| Formula | Space group | Case | Method | Remark | Result |
|---|---|---|---|---|---|
| Bi7La3 | - | film, in (010) orientation,, thickness: approx. 13 Å | BEEF-vdW | - | work function φ 3.68 eV |
| Ga3AgSr2Ge4 | C222 | - | BEEF-vdW | - | density of states N(E) averaged over approximately E_F ± 0.4 eV 0.322 states/eV per atom |
| V2TiBaO8 | C2/m | - | MACE-MPA-0 (machine-learned potential) | - | atomic volume 16.3 Å^3/atom |
| AlNi5Se2 | I4/mmm | - | r2SCAN+rVV10 | - | lattice parameter a 3.545 Å; lattice parameter c 18.27 Å; calculated density 6.919 g cm⁻³; average nearest-neighbor distance 2.353 Å; average distance between Se and its 4 nearest neighbours 2.306 Å |
| AgAuZr2 | I4/mmm | (100)-oriented surface, film 6.3 angstroms in thickness | r2SCAN | - | calculated energy band gap 0.00 eV |
| Ni4PtLa2Sb3 | C222 | Cd substitutional on Sb (Cd_{Sb}) (5-fold site), substituted fraction x = 1/9 | r2SCAN | - | lattice parameter a 6.201 Å; unit-cell parameter b 6.227 Å; lattice parameter c 10.10 Å; average distance from the dopant site to its 5 nearest neighbors 2.700 Å; change in average atomic volume 0.304 % |
| MnMg2I6 | P-31m | 2D slab, 1L | rVV10 | - | E_form -1.09 eV/atom |
| Tl2Se3 | P-1 | As substituting for Se (site 2 of 2), 1 in 18 | DD-RSH-CAM | - | M_tot per cell 0.995 μB; highest spin moment of any atom 0.257 μB |
| In2AuNi3 | P-6m2 | neutral Au-on-In antisite defect (Au_{In}) (9-fold site), cell size N_atoms = 36 | r2SCAN | - | average outward displacement of the defect's nearest neighbors -0.011 Å; largest displacement magnitude among host-lattice atoms 0.033 Å |
| Pd4Cr | I4/m | (001)-oriented surface, film 7.7 angstroms in thickness | r2SCAN | not the ground state | net magnetic moment μ 0.72 μ_B/atom |
| Au2LaGe2 | I4/mmm | Ag substitutional on Au (Ag_{Au}), substituted fraction x = 1/10 | r2SCAN+rVV10 | - | substitution energy E_sub 0.25 eV |
| Al2In6As7Sb | P3m1 | - | optB88-vdW | doubtful: it includes the strain energy of another functional's geometry | E_form -0.25 eV/atom |